a-In-Zn-O (cation ratio In:Zn = 2:1), In atom (bonded to 6 O at 2.11 to 2.40 Å), no defects, quench #7 by r2SCAN with semicore states (remark: such values missed their lab check, which had only other elements; a learned potential made the glass) => ¹¹⁵In quadrupolar coupling constant C_Q -148 MHz
adsorbed RuHF₄ on Al/Ru-terminated RuAl(110) by rev-vdW-DF2 => adsorbate net charge from Bader charge analysis -1.81 e, Δφ on adsorption at 1.01 nm² per adsorbate 1.32 eV, maximum harmonic vibrational wavenumber of the adsorbate 1524 cm⁻¹
wurtzite ZnO in P63mc, In on Zn's site next to N on O's site, charge +1, spin 1/2, about C1 symmetry, nucleus: O with 4 Zn at 1.96 to 2.05 Å, 3.19 Å from the atom with the most spin by PBEsol on HSE06 geometries => isotropic hyperfine parameter a for ¹⁷O -3.55 MHz, anisotropic part b of the ¹⁷O hyperfine interaction (A∥ = a_iso + 2b) -8.21 MHz, C_Q(¹⁷O) -0.70 MHz, ∫(ρ↑ − ρ↓) dV over the atom's Voronoi cell 0.049 electrons
monoclinic (P21/c) HfO2 with Gd on 12.5% of the cation sites and compensating vacancies on 3.12% of the O sites, clamped to the polar phase's (001) plane at -2% biaxial strain, in its own lowest orientation, one quasi-random Hf28Gd4O62 cell by HSE06 on r2SCAN+rVV10 geometries (remark: not checked against measurements) => film energy relative to the polar orthorhombic phase (Pca2_1) film -20.6 meV per formula unit